First-principles data

Calculations on zb-AlN:Mg,Zr with Mg on 12.5% and Zr on 12.5% of cation sites (relaxed lattice parameters and positions (zero stress), one Al$_{36}$Mg$_6$Zr$_6$N$_{48}$ SQS, no configurational averaging) with r2SCAN+rVV10 (remark: the same calculation in HSE06 missed its lab check) yield a calculated VBM–CBM gap (counting any defect levels) of 2.51 eV. Calculations on rs-Al$_{0.67}$Sc$_{0.33}$N with 4.17 cation% Y (relaxed lattice parameters and positions (zero stress), one Al$_{30}$Sc$_{16}$Y$_2$N$_{48}$ SQS, no configurational averaging) with HSE06 on r2SCAN+rVV10 geometries (remark: this method missed its lab check) yield a calculated VBM–CBM gap (counting any defect levels) of 2.28 eV. Calculations on Al-substituted Pbca Hf$_{0.5}$Zr$_{0.5}$O$_2$ (antipolar orthorhombic), Al/(all cations) = 6.25%, compensating O vacancy site fraction = 1.56% (epitaxially strained to the (001) plane of the polar phase at +2% biaxial strain, in its own lowest-energy orientation, single Hf$_{15}$Zr$_{15}$Al$_2$O$_{63}$ SQS) with HSE06 on r2SCAN+rVV10 geometries (remark: not checked against measurements) yield a calculated VBM–CBM gap (counting any defect levels) of 5.28 eV. Calculations on tetragonal (P42/nmc) HfO2 with La on 6.25% of the cation sites and Nb on 6.25% of the cation sites (clamped to the polar phase's (001) plane at 0% biaxial strain, in its own lowest orientation, one quasi-random Hf28La2Nb2O64 cell) with HSE06 on r2SCAN+rVV10 geometries (remark: not checked against measurements; the tetragonal cell is distorted, and is tetragonal only on average) yield a calculated VBM–CBM gap (counting any defect levels) of 4.75 eV. Calculations on rutile TiO2 ((101) film strained 25% of the way to the lattice of RhO2, space group P21/c) with DD-PBE0 on r2SCAN+rVV10 geometries (remark: not checked against measurements) yield a calculated VBM–CBM gap of 3.01 eV. Calculations on zinc blende GaN with Mg on 4.17% of the cation sites and Zr on 4.17% of the cation sites (stress-free, one quasi-random Ga44Mg2Zr2N48 cell) with HSE06 on r2SCAN+rVV10 geometries (remark: this method missed its lab check) yield a calculated VBM–CBM gap (counting any defect levels) of 2.83 eV. Calculations on the 180° polarization domain wall on the (010) plane of orthorhombic ZrO$_2$ (space group No. 29, Pca2_1) (with the tetragonal pattern reversed and the polar layers in register, which is locally Pbca, strained across the polar axis by 0% along a and +3% along b) with r2SCAN+rVV10 (remark: not checked against measurements) yield a calculated VBM–CBM gap (of a single domain, on the supercell's k-mesh) of 4.31 eV, a calculated VBM–CBM gap (with the walls, on the supercell's k-mesh) of 4.19 eV, a valence-band offset relative to a single domain of -0.01 eV and a CBM shift with respect to the single domain of -0.13 eV. Calculations on brookite-phase TiO$_2$ with 2 erbium substituted for titanium and 1 oxygen vacancy for every 8 formula units (lowest-energy configuration in the search, zero-stress geometry, symmetry P$\bar{1}$) with HSE06 on r2SCAN+rVV10 geometries (remark: not checked against measurements; the brookite cell is partly reconstructed; the brookite cell's phonons weren't tested; 4f levels left out) yield a calculated VBM–CBM gap of 4.27 eV. Calculations on wurtzite Al$_{0.67}$Sc$_{0.33}$N co-doped with Mg (8.33% of cation sites) and Ti (8.33% of cation sites) (relaxed lattice parameters and positions (zero stress), one Al$_{24}$Sc$_{16}$Ti$_4$Mg$_4$N$_{48}$ SQS, no configurational averaging) with HSE06 on r2SCAN+rVV10 geometries (remark: this method missed its lab check) yield a calculated VBM–CBM gap (counting any defect levels) of 3.07 eV. With r2SCAN+rVV10, we obtain for the 180° polarization domain wall on the (010) plane of orthorhombic HfO$_2$ (space group No. 29, Pca2_1) (tetragonal distortion pattern preserved, polar layers aligned, strain perpendicular to the polar axis of 0% along a and +3% along b) (remark: not checked against measurements) a calculated VBM–CBM gap (of a single domain, on the supercell's k-mesh) of 4.90 eV, a calculated VBM–CBM gap (with the walls, on the supercell's k-mesh) of 4.71 eV, a valence-band offset relative to a single domain of 0.20 eV and a CBM shift with respect to the single domain of 0.01 eV. With HSE06 on r2SCAN+rVV10 geometries, we obtain for Pca2₁ Hf$_{0.5}$Zr$_{0.5}$O$_2$ with 12.5% Sb on cation sites, compensated by vacancies on 3.12% of O sites (zero stress, single Hf$_{14}$Zr$_{14}$Sb$_4$O$_{62}$ SQS cell, homogeneous polarization switching with polar and spacer layers interchanged) a calculated VBM–CBM gap (at the transition state) of 3.34 eV. Calculations on w-GaN:Lu with Lu at 41.7% of cation sites (fully relaxed, one Ga$_{28}$Lu$_{20}$N$_{48}$ SQS, uniform switching through the layered hexagonal (P6_3/mmc) structure) with HSE06 on r2SCAN+rVV10 geometries yield a calculated VBM–CBM gap (at the transition state) of 2.27 eV.